First-principles data

Compound & Space group & System & Method & Remark & ΔE_sub [eV] \\
\hline
SrNiGe3 & I4mm, tetragonal & Fe dopant on a Ni site (FeNi), on 1 of 5 sublattice sites & HSE06 hybrid DFT & - & 2.34 \\
ordered Zr0.5Ti0.5FeIrAl & P-4m2, tetragonal & Ru dopant on a Fe site (RuFe), on 1 of 8 sublattice sites & GGA-PBEsol & - & -0.59 \\
Nb3In & Pm-3n & Re substituting for In, 1 in 8 & r2SCAN meta-GGA & doubtful & -0.95 \\
B-type scandium oxide & - & La dopant on a Sc site (LaSc) (site 3 of 3), on 1 of 12 sublattice sites & r2SCAN meta-GGA & - & 1.80 \\
pilsenite (Bi4Te3) & R-3m, rhombohedral & Pt dopant on a Bi site (PtBi) (6-fold site), on 1 of 16 sublattice sites & MACE-MPA-0 (machine-learned potential) & - & 0.35 \\
Cu3AsS4 & P-43m & Mg substituting for As, 1 in 4 & r2SCAN meta-GGA & - & -2.48 \\
HfZrAg & P4/nmm, tetragonal & Zn dopant on an Ag site (ZnAg), on 1 of 8 sublattice sites & vdW-DF-cx & doubtful: it includes the strain energy of another functional's geometry & -0.16 \\
HHgOF & P2_12_12_1, orthorhombic & S dopant on an O site (SO), on 1 of 8 sublattice sites & HSE06+D3(BJ) & doubtful: it includes the strain energy of another functional's geometry & 1.01 \\
Hf2TiGeO8 & Cmmm & In substituting for Ge, 1 in 4 & GGA-PBEsol & - & 1.68 \\
γ-titanium aluminide & - & Sb dopant on a Ti site (SbTi), on 1 of 16 sublattice sites & GGA-PBEsol & - & 0.88 \\
Ca2LaCu & P4mm, tetragonal & Au dopant on a Cu site (AuCu), on 1 of 8 sublattice sites & BEEF-vdW & doubtful: it includes the strain energy of another functional's geometry & -1.30 \\
Nb2WCN2 & P-6m2, hexagonal & P dopant on a N site (PN), on 1 of 8 sublattice sites & r2SCAN-L & doubtful: it includes the strain energy of another functional's geometry & 2.10 \\